Computed values

According to r²SCAN, Sb substituting for Si at the (111) twin boundary in MnP-type NiSi (substituting on the most open Si site, one solute atom per 1.14 nm²) (remark: not checked against measurements) has an energy change on moving the solute from a substitutional site in bulk NiSi to the segregation site of -0.40 eV.